hydroxylated α-cristobalite SiO2(101) with 4.9 single silanols per nm², reaction O-Cu(dmap)* + H2O → O-Cu(OH)* + Hdmap (co-reactant's ligand exchange; following O-H* + Cu(dmap)2 → O-Cu(dmap)* + Hdmap; the grafted Cu is bonded to one O and one OH of the surface; dmap = 1-dimethylamino-2-propoxo), 1.63 nm² cell / transition-state theory on RPBE//r2SCAN+rVV10 (remark: r2SCAN+rVV10 missed its lab check on barriers; the products lie above the transition state; the reference surface relaxed to a lower form) / log10 of the rate of crossing the barrier in s⁻¹ (from the gas at 1 Torr, per free site, 100 °C): -5.4 / log10 of the rate of crossing the barrier in s⁻¹ (from the gas at 1 Torr, per free site, 200 °C): -3.8 / log10 of the rate of crossing the barrier in s⁻¹ (from the gas at 1 Torr, per free site, 300 °C): -2.8 / log10 of the rate of crossing the barrier in s⁻¹ (from the gas at 1 Torr, per free site, 400 °C): -2.1 / log10 of the rate constant of crossing the barrier in s⁻¹ (from the adsorbed state, 100 °C): 1.6 / log10 of the rate constant of crossing the barrier in s⁻¹ (from the adsorbed state, 200 °C): 3.9